First-principles data

We ran the study of a defect (r2SCAN, against HSE06's band edges) on the point defect Co_i in zinc selenide ZnSe and found that its defect formation energy at mid-gap under the most favorable growth conditions is 1.79 eV and its ΔE_f of the interstitial (E_F at mid-gap, μ of the pure element) is 1.79 eV. When the point defect Cl_i in lanthanum bismuth oxide LaBiO4 [C2/c] is calculated with the study of a defect (r2SCAN, against HSE06's band edges), the defect formation energy at mid-gap under the most favorable growth conditions is 2.96 eV and the ΔE_f of the interstitial (E_F at mid-gap, μ of the pure element) is 1.76 eV.